Simulation summary

## AgAu2Ta3 in C2/m, #12
WC results
remark: doubtful: it includes the strain energy of another functional's geometry
ΔE_mix vs. P4/mmm TaAu and P4/mmm TaAg: -12.23 meV atom⁻¹